Simulation summary

compound, space group, functional, remark, result
RbScGeTe₃, No. 11, r²SCAN+rVV10 shifted to the HSE06 gap, -, index of refraction at 33° to the a-axis for a wavelength of 589 nm 3.09; b-axis refractive index at 589 nm 3.60; RI at 589 nm (55° from the c axis) 3.65
LaY₃Cu₂, No. 123, r²SCAN, -, shortest Y–Cu distance 2.96 angstrom; closest La–La contact distance 3.49 angstrom
Bi₃O₄Br, No. 52, r²SCAN, -, ΔE(VB1–VB2) 0.00 eV
Pd2SnS3, P-3m1, r²SCAN, -, shortest Pd–S distance 2.38 angstrom; shortest Sn–S distance 2.69 angstrom
Zn₂CoAsO₆, No. 15, r²SCAN+U, -, avg. Bader vol. (Zn) 10.0 Å³; avg. Bader vol. (Co) 7.3 Å³; avg. Bader vol. (As) 6.0 Å³; avg. Bader vol. (O) 11.3 Å³
Y4SbPS2, P2/m, r²SCAN, -, B_0 84 GPa
Sc₄Ni₂PdCu, No. 166, r²SCAN, -, "ħω_p (intraband, unscreened) 5.07 eV; lowest plasmon frequency 12.95 eV; localized surface plasmon resonance quality factor −ε_1/ε_2 at 633 nm 0.21; percentage of solar radiation absorbed by an opaque slab 40 %; visible light transmittance of a 10 nm film 46 %; spectral width of the hyperbolic regime 0.00 eV"
RaMnO₃, No. 194, r²SCAN with spin–orbit coupling, -, magnetocrystalline anisotropy K -0.26 MJ/m³; MAE -0.12 meV per magnetic atom
ZnCoAs2O7, P21/c, r²SCAN+U, -, effective mass of electrons 0.37 mₑ
Ba2Mg9In3, C2/c, r²SCAN, -, interstitial electron count per f.u. 0.83
CaSb₄O₄(SO₄)₂(OH)₂·2H₂O, No. 15, r²SCAN+rVV10, -, avg. Bader vol. (Ca) 11.5 Å³; avg. Bader vol. (Sb) 19.2 Å³; avg. Bader vol. (H) 1.6 Å³; avg. Bader vol. (S) 3.6 Å³; avg. Bader vol. (O) 14.8 Å³
CrAu₁₂Zn₃, No. 123, HSE06, -, calculated VBM–CBM gap 0.00 eV
CsKHgCl₄, No. 11, r²SCAN+rVV10, -, atomic volume 32.6 Å3/atom
MoMn₃Pt₁₂, No. 123, r²SCAN, -, ΔE_f -0.46 eV per atom
ScPdB₄, No. 55, r²SCAN, -, ΔE_f -0.44 eV per atom
Ti3V5O16, Cm, r²SCAN+U, -, avg. Bader vol. (Ti) 6.9 Å³; avg. Bader vol. (V) 6.9 Å³; avg. Bader vol. (O) 13.0 Å³
Na₇O₂Br₃, No. 139, r²SCAN shifted to the HSE06 gap, -, n_∞ 1.67; electronic contribution to the dielectric constant 2.78; refractive index at 589 nm 1.71; double refraction at long wavelengths 0.001; birefringence Δn at 589 nm 0.000; Abbe number (ν_d) 23
KAgBr₄, No. 15, r²SCAN+rVV10, -, potassium 3p occupation number per atom 6.0; normalized first moment of the occupied K 3p projected density of states about the VBM -12.01 eV; silver 4d occupation number per atom 9.4; normalized first moment of the occupied Ag 4d projected density of states about the VBM -4.08 eV; bromine 4p occupation number per atom 5.4; normalized first moment of the occupied Br 4p projected density of states about the VBM -1.42 eV
RbGeClF₂, No. 11, r²SCAN+rVV10, -, Ge NQCC (absolute value) 82.5 MHz; Ge NQR frequency ν_NQR (highest line) 13.7 MHz; EFG tensor eigenvalue V_zz for Cl 11.4 ×10²¹ V/m²; Cl quadrupolar asymmetry parameter η_Q 0.04; Cl NQCC (absolute value) 22.5 MHz; Cl NQR frequency ν_NQR (highest line) 11.3 MHz
TlSnIF₂, No. 11, r²SCAN with spin–orbit coupling, -, SOC-induced valence-band spin splitting 0.00 meV; valence-band spin-splitting constant 0.00 eV Å; spin-splitting energy ΔE (CB) 0.00 meV; CB spin-splitting coefficient α 0.00 eV Å
Y5Ir2Bi, I4/mcm, r²SCAN, -, resistivity–mean free path product along the worst axis 26.7 ×10⁻¹⁶ Ω m²; current spin polarization -18 %
LuNiC2, Amm2, r²SCAN, -, "ħω_p (intraband, unscreened) 3.39 eV; minimum principal-axis bare plasma energy ħω_p,min 1.88 eV; lowest plasmon frequency 17.69 eV; onset of interband transitions 0.51 eV; percentage of solar radiation absorbed by an opaque slab 57 %; visible light transmittance of a 10 nm film 31 %"
ZrPt₆Zn, No. 123, r²SCAN, "metallic, and in good metals electrons carry most of the heat", K/G 2.69; longitudinal wave velocity 4.46 km s⁻¹; speed of sound (transverse waves) 2.23 km s⁻¹; mean sound speed 2.50 km s⁻¹; Debye temp. 298 K; minimum lattice thermal conductivity 0.80 W/mK
ZrNiAuAl, P63mc, r²SCAN, -, density of states at the Fermi energy including spin-orbit interaction 0.49 per eV per atom